Compound  Space group  Case  Functional  Remark  Result
In3GaNSb3  Pm  -  r²SCAN  -  mean density of states in a window of roughly ±0.2 eV centred on E_F 0.268 states/eV per atom
Y4O  Pm-3m  -  GGA-PBEsol  -  resistivity ρ at 300 K 50.4 μΩ-cm
HfPtNiZn  F-43m  +1% biaxial strain in the (111) plane  r²SCAN  -  lattice constant a 6.243 Å; D_calc 13.59 g/cm3; average nearest-neighbor distance 2.652 Å; d_min(Ni–first shell) 2.627 Å; longest Ni–X distance (X = first-shell neighbor) 2.729 Å; out-of-plane strain ε_⊥ for the (111) orientation -0.980 %
Pd3Zn  Pm-3m  -  r²SCAN-L  -  calculated band gap E_g 0.00 eV
Cs2HgPbSe4  I-4  -  PET-OMAD-S (machine-learned potential)  without LO-TO splitting  ω_max(Γ) 188 cm-1
Na2YAgBr6  R3  -  HSE  -  elastic stiffness constant C44 3.39 GPa; highest zone-center phonon frequency of the computed cell 202.0 cm-1; polycrystalline Poisson's ratio ν (Hill average) 0.318; aggregate compressional wave velocity V_P 2.232 km s⁻¹; v_t (polycrystal) 1.153 km s⁻¹; θ_D^el 120.4 K
BaMnWO6  P312  uniaxial strain ε = +1% along [11-20]  WC  -  highest spin moment of any atom 2.644 μ_B
Zn2HfO4  C2/m  +0.5% biaxial strain in the (010) plane  MACE-MPA-0+D3(BJ) (machine-learned potential)  -  energy difference ΔE with respect to the unstrained lattice 0.438 meV atom⁻¹; avg. in-plane stress (+ = tension) 1.099 GPa